First-principles data

r²SCAN gives an O atom (bonded to 4 Ga; 2.57 Å from the defect) at interstitial H (charge -1; as H on metal; nearest metals Ga at 1.7 Å, Ga at 1.8 Å, Zn at 2.7 Å, Zn at 3.0 Å and Ga at 3.1 Å) in gallium zinc oxide (amorphous, 2 Ga per 1 Zn) (remark: not checked against measurements; a learned potential made the glass; usually not the lowest form at this charge; without the cell's charged background, about 0.2 eV higher per unit of positive charge; with the core hole its sign may differ) an initial-state O 1s binding-energy shift (relative to its element's mean in the defect-free film) of -0.42 eV and an initial-state O 1s binding-energy shift (relative to the same atom without the defect) of -0.07 eV.
r²SCAN predicts that an O atom (bonded to 2 In and 1 Zn; 3.23 Å from the defect) at interstitial H (charge -1; as H on metal; nearest metals In at 1.8 Å, Zn at 2.2 Å, Zn at 2.5 Å, In at 2.7 Å and In at 3.0 Å) in amorphous In-Zn oxide (In:Zn = 2:1) (remark: not checked against measurements; a learned potential made the glass; usually not the lowest form at this charge; includes a lasting rearrangement of the glass; without the cell's charged background, about 0.2 eV higher per unit of positive charge; with the core hole its sign may differ) has an initial-state O 1s binding-energy shift (relative to its element's mean in the defect-free film) of -0.30 eV and an initial-state O 1s binding-energy shift (relative to the same atom without the defect) of -0.06 eV.
r²SCAN predicts that an O atom (bonded to 3 Ga; 3.04 Å from the defect) at an O vacancy (charge 0; the missing O was bonded to 4 Ga; nearest metals Ga at 1.5 Å, Ga at 2.0 Å, Ga at 2.3 Å, Ga at 2.4 Å and Ga at 3.3 Å) in indium gallium oxide (amorphous, 1 In per 5 Ga) (remark: not checked against measurements; a learned potential made the glass; with the core hole its sign may differ) has an initial-state O 1s binding-energy shift (relative to its element's mean in the defect-free film) of -0.41 eV and an initial-state O 1s binding-energy shift (relative to the same atom without the defect) of -0.28 eV.
r²SCAN gives an O atom (bonded to 3 Ga; 2.99 Å from the defect) at interstitial H (charge -1; as H on metal; nearest metals Ga at 1.6 Å, Zn at 2.7 Å, Ga at 3.1 Å, Ga at 3.2 Å and Zn at 3.3 Å) in a-InGaZnO (In:Ga:Zn = 1:4:1) (remark: not checked against measurements; a learned potential made the glass; usually not the lowest form at this charge; without the cell's charged background, about 0.2 eV higher per unit of positive charge; with the core hole its sign may differ) an initial-state O 1s binding-energy shift (relative to its element's mean in the defect-free film) of -0.05 eV and an initial-state O 1s binding-energy shift (relative to the same atom without the defect) of 0.03 eV.